rev-vdW-DF2 gives the hafnium platinum sulfide Hf$_3$PtS$_8$ [P$\bar{3}$m1] a formation energy of -1.42 eV/atom. OFR2 gives FeRb$_2$Se$_2$O$_6$ [R$\bar{3}$m] (remark: doubtful: it includes the strain energy of another functional's geometry) a formation energy of -1.26 eV/atom. DFT (LDA) gives Hg$_3$Cd$_3$Se$_5$Te [P3m1] a formation energy of -0.33 eV/atom. LAK predicts that the calcium cobalt arsenide Ca$_2$Co$_3$As$_4$ [P4mm] (remark: doubtful: it includes the strain energy of another functional's geometry) has a formation energy of -0.44 eV/atom. r2SCAN+rVV10 predicts that PbCu$_2$Se$_2$Te [Imm2] has a formation energy of -0.20 eV/atom. DFT (r2SCAN) gives the tungsten titanium chromium carbide WTiCrC$_3$ [P$\bar{6}$m2] (P-6m2 order with 14% unlike pairs) a formation energy of -0.09 eV/atom. DFT (r2SCAN) predicts that the magnesium tin mercury telluride Mg$_2$SnHg$_2$Te$_5$ [R3m] has a formation energy of -0.45 eV/atom. DFT (r2SCAN) gives intermetallic Ni$_5$Co$_2$Ag$_4$ [Cm] a formation energy of 0.28 eV/atom.